Simulation summary

Task: estimate the r2SCAN result for TaCoRuIn [#216].
Answer: reflectance (450 nm) 51 %, reflectance (550 nm) 52 %, reflectance (633 nm) 48 % and reflectance (650 nm) 47 %

Q: What does r2SCAN give for Sr2Ir2Al [#71]?
A: The reflectance (450 nm) is 41 %, the reflectance (550 nm) is 46 %, the reflectance (633 nm) is 50 % and the reflectance (650 nm) is 50 %.

Q: What does r2SCAN+rVV10 give for Ca3Pd2Bi3 [#63]?
A: The reflectance (450 nm) is 46 %, the reflectance (550 nm) is 44 %, the reflectance (633 nm) is 45 % and the reflectance (650 nm) is 45 %.

Q: What does r2SCAN give for TiTaMoRu [#99]?
A: The reflectance (450 nm) is 55 %, the reflectance (550 nm) is 59 %, the reflectance (633 nm) is 62 % and the reflectance (650 nm) is 61 %.

Task: estimate the r2SCAN result for PaTc2Al [#123].
Answer: reflectance (450 nm) 54 %, reflectance (550 nm) 52 %, reflectance (633 nm) 51 % and reflectance (650 nm) 51 %

Q: What does r2SCAN give for SrNiRuB2 [#119]?
A: The reflectance (450 nm) is 38 %, the reflectance (550 nm) is 43 %, the reflectance (633 nm) is 47 % and the reflectance (650 nm) is 47 %.

Task: estimate the r2SCAN+rVV10 result for Au2BiSb2 [R-3m].
Answer: reflectance (450 nm) 61 %, reflectance (550 nm) 58 %, reflectance (633 nm) 63 % and reflectance (650 nm) 63 %

Task: estimate the r2SCAN result for BaIn3 [#194].
Answer: reflectance (450 nm) 55 %, reflectance (550 nm) 56 %, reflectance (633 nm) 61 % and reflectance (650 nm) 63 %

Q: What does r2SCAN give for Pt9In2Ga [#123]?
A: The reflectance (450 nm) is 63 %, the reflectance (550 nm) is 67 %, the reflectance (633 nm) is 62 % and the reflectance (650 nm) is 62 %.

Task: estimate the r2SCAN+rVV10 result for KTa2Te4 [#12].
Answer: reflectance (450 nm) 34 %, reflectance (550 nm) 32 %, reflectance (633 nm) 32 % and reflectance (650 nm) 31 %

Task: estimate the r2SCAN result for AgSb [#2].
Answer: reflectance (450 nm) 59 %, reflectance (550 nm) 58 %, reflectance (633 nm) 56 % and reflectance (650 nm) 56 %

Task: estimate the r2SCAN result for GdTaSi [#129].
Answer: reflectance (450 nm) 47 %, reflectance (550 nm) 49 %, reflectance (633 nm) 48 % and reflectance (650 nm) 48 %

Q: What does r2SCAN give for La2Cu3Ge [Fmmm]?
A: The reflectance (450 nm) is 42 %, the reflectance (550 nm) is 53 %, the reflectance (633 nm) is 58 % and the reflectance (650 nm) is 58 %.

Q: What does r2SCAN give for CuAl [#62]?
A: The reflectance (450 nm) is 67 %, the reflectance (550 nm) is 63 %, the reflectance (633 nm) is 63 % and the reflectance (650 nm) is 63 %.

Q: What does r2SCAN give for Mn3Al [#139]?
A: The reflectance (450 nm) is 50 %, the reflectance (550 nm) is 51 %, the reflectance (633 nm) is 53 % and the reflectance (650 nm) is 53 %.

Q: What does r2SCAN give for Ta3V8Ir [#160]?
A: The reflectance (450 nm) is 58 %, the reflectance (550 nm) is 62 %, the reflectance (633 nm) is 63 % and the reflectance (650 nm) is 62 %.